Simulation summary

formula, space group, theory, calculated gap between filled and empty levels [eV]
CuMoNbW, "F-43m, #216", DFT (r2SCAN), 0.000